First-principles data

1. Ba2MnGaSe5 (space group Cmc21): r²SCAN+rVV10 average net Bader charge per Ba atom 1.44 e, average net Bader charge per Mn atom 1.21 e, average net Bader charge per Ga atom 1.05 e, average net Bader charge per Se atom -1.03 e
2. C12H14CdI2N2 (space group C2/c): r²SCAN+rVV10 average net Bader charge per N atom -1.20 e, average net Bader charge per H atom 0.16 e, average net Bader charge per Cd atom 1.00 e, average net Bader charge per C atom 0.02 e, average net Bader charge per I atom -0.58 e
3. RhRuCaP2 (space group I-4m2): r2SCAN average net Bader charge per Ca atom 1.40 e, average net Bader charge per Ru atom -0.17 e, average net Bader charge per Rh atom -0.36 e, average net Bader charge per P atom -0.44 e
4. Ba6Pt2AuN (space group R3): r2SCAN average net Bader charge per Ba atom 1.09 e, average net Bader charge per Pt atom -1.71 e, average net Bader charge per Au atom -1.29 e, average net Bader charge per N atom -1.84 e